{"formula": "surface-fluorinated monoclinic ZrO2(-111) (F coverage: 18.0 atoms/nm²)", "case": "reaction Zr(C2H5)* + F* + C2H6(g) → Zr(C2H5)2* + HF(g) at a top Zr atom (originally bonded to 6 F; already out on the surface, 6.4 Å from its lattice site), in a rebuilt form of the surface, 1.33 nm² cell", "xc": "r2SCAN+rVV10", "remark": "not checked against measurements; includes a rearrangement of the surface; the surface has many rebuilt forms, and lower ones may exist; the surface is metastable, as it has a lower form", "ligand uptake energy (negative = exothermic) [eV]": 2.70}